ScBSe3 (#119) by r²SCAN -> density of states within about 0.2 eV of the Fermi level 0.302 states/eV per atom